CH₃CH₂CH adsorbed on the Si/Ti termination of Ti₅Si₃(0001) / rev-vdW-DF2 (remark: this method missed its lab check; the program warned about an electronic state) / formation energy w.r.t. CH₄(g) + H₂(g) 0.90 eV
oxygen vacancy near the interface between Al₂O₃ and As-terminated GaAs(001), 4.0 Å into the amorphous Al2O3 from interface 1, the upper As-terminated (001) face of GaAs against Al2O3, at a site bonded to 3 Al, Fermi level at the VBM of GaAs, against O2 molecules / r²SCAN (remark: one site in one model; not converged with the cell's size; not checked against measurements) / formation energy of the defect with charge q = +1 5.79 eV / formation energy of the defect with charge q = 0 5.34 eV
Al(N(CH₃)₂)3F surface species on the (Al,Ru)-terminated RuAl(110) facet / r2SCAN+rVV10//rev-vdW-DF2 (remark: the same calculation in rev-vdW-DF2 missed its lab check; the slab's lower magnetic state isn't used) / formation energy with Al(s), CH₄(g), NH₃(g), HF(g) and H₂(g) as reference species 1.05 eV
OH adsorbed on the Mo(321) surface precovered with 7.2 × 10^14 Cl atoms/cm², supercell area of 1.11 nm² / r2SCAN+rVV10//rev-vdW-DF2 (remark: the same calculation in rev-vdW-DF2 missed its lab check on clean surfaces) / formation energy w.r.t. H₂O(g) + H₂(g) -1.57 eV / shift in adsorption energy vs. the clean surface (positive if weaker) 0.41 eV